Al₆Si₅ (aluminum silicide) (No. 167), +2% uniaxial strain along [0001], other dimensions held by MN12-SX -> theoretical smallest direct gap 1.208 eV, hole mass (harmonic mean over directions) 0.392 m_e